Simulation summary

4H-CSi, native carbon interstitial paired with a hydrogen interstitial defect (C_{i}–H_{i}), net magnetization 1 μB (q = 0), 0 μB (q = -1), metastable geometry for q = -1 | DFT-HSE06 (remark: such values missed their lab check) | emission width at 0 K (hole capture at charge -1): 0.42 eV